Calculated properties

## CrB-type YSi (Cmcm), r2SCAN structure, axes c < a < b
DFT-r2SCAN results
Sharvin conductance per unit area through the (001) plane: 0.693 ×10¹⁵ S/m²
Sharvin conductance per unit area through the (100) plane: 0.189 ×10¹⁵ S/m²
Sharvin conductance per unit area through the (010) plane: 0.282 ×10¹⁵ S/m²
Sharvin conductance per unit area through the (110) plane: 0.208 ×10¹⁵ S/m²
Sharvin conductance per unit area through the (101) plane: 0.534 ×10¹⁵ S/m²
Sharvin conductance per unit area through the (011) plane: 0.656 ×10¹⁵ S/m²

## reaction RhCp(CO)2* → RhCp(CO)* + CO* on Rh(111)
optB88-vdW//rev-vdW-DF2 results
remark: the same calculation in rev-vdW-DF2 missed its lab check; it probably has a faster way to split
transition-state energy relative to the adsorbed reactant: 0.05 eV
transition-state level on the energy profile, with the gas-phase reactant as zero: -3.13 eV

## germanium (100) surface, 2×1 dimer reconstruction, with one hydrogen atom on each dimer atom, butanethiol adsorbed, 1.28 nm² supercell
rev-vdW-DF2//r2SCAN+rVV10 results
remark: not checked against measurements
ΔE_ads for the molecularly adsorbed state (negative = stable): -0.36 eV

## gaseous SiF3(OH), name: trifluoro(hydroxy)silane
PBE0-D3(BJ)//ωB97X-D3(BJ) results
remark: not checked against measurements; the ion is at best metastable
EA_ad: -0.52 eV
anion vertical detachment energy: 2.12 eV

## amorphous Ta2O5, reaction Ta-O + NH3 → Ta-NH2 + H-O of one molecule with one Ta-O bond, at one 2.04 Å bond picked for a low transition state, with the attacked Ta bonded to 6 O, and the leaving O to 2 Ta at an angle of 110° to the bond
PBE0-D3(BJ) on r2SCAN+rVV10 geometries results
remark: not checked against measurements; a learned potential made the glass; other bonds change too; the search is unsure in glasses with a metal
initial-state energy (molecule next to the bond) referenced to the free gas and the bare glass: -0.47 eV

## reaction Ru(C6H6)(tmm)(g) + 4 O2(g) → Ru(s) + C6H6(g) + 4 CO2(g) + 3 H2(g), tmm: trimethylenemethane
RPBE//rev-vdW-DF2 results
remark: this method missed its lab check, putting depositions too far uphill
reaction energy from total electronic energies: -17.21 eV
reaction free energy ΔG(T = 200 °C, pi = 1 bar for each gas): -19.27 eV
reaction free energy ΔG(T = 300 °C, pi = 1 bar for each gas): -19.62 eV
reaction free energy ΔG(T = 400 °C, pi = 1 bar for each gas): -19.97 eV

## gas-phase ion-pair formation e⁻ + SiEtCl → SiEt⁺ + Cl⁻ + e⁻
ωB97M-V//ωB97X-D3(BJ) results
remark: not checked against measurements
thermochemical threshold at 0 K: 7.63 eV

## dissociation of adsorbed CH3CHCHC(CH3)O into adsorbed CH3CCHC(CH3)O and H on the Al/Rh-terminated RhAl(110) surface
rev-vdW-DF2 results
remark: not checked against measurements
reaction energy relative to isolated adsorbed species, without coadsorbate interactions: 0.30 eV